{"compound": "gas-phase reaction Fe(CO)4(CNMe) → Fe(CO)4 + CNMe", "system": "CNMe: methyl isocyanide", "method": "a collision-limit estimate on PBE0-D3(BJ)", "remark": "not checked against measurements; a ground state's spin is unsure", "log10 of an upper bound on the high-pressure rate constant in s⁻¹ at 200 °C": -0.4}